| formula | symmetry | case | theory | remark | substitution energy [eV] |
|---|---|---|---|---|---|
| ZrNbRu₂ | P4/mmm, #123 | Ti replacing Zr (Ti(Zr)), substituted fraction x = 1/8 | HSE | - | -0.19 |
| Hf5Ta2C7 | C2/m | N substituting for C (site 4 of 4), 1 in 21 | GGA-PBEsol | - | -2.02 |
| lanthanum oxyorthosilicate (La₂SiO₅) | P2₁/c, #14 | Lu replacing La (Lu(La)) (8-fold site), substituted fraction x = 1/8 | r2SCAN+rVV10 | - | 0.61 |
| PdSn₄ | C2/m, #12 | Au replacing Pd (Au(Pd)), substituted fraction x = 1/6 | GGA-PBEsol | - | 0.79 |
| BaMgAu | P6̄m2, #187 | Sr replacing Ba (Sr(Ba)), substituted fraction x = 1/8 | GGA-PBEsol | - | -0.08 |
| Sc4PtAu2Zn | R-3m | Ga substituting for Pt, 1 in 4 | GGA-PBEsol | - | 1.27 |
| layered hexagonal MgMoN₂ | - | Au replacing Mg (Au(Mg)), substituted fraction x = 1/8 | r2SCAN+rVV10 | doubtful: it includes the strain energy of another functional's geometry | 7.35 |
| famatinite-type Cu₃AsSe₄ | - | Pd replacing As (Pd(As)), substituted fraction x = 1/4 | GGA-PBEsol | - | 0.07 |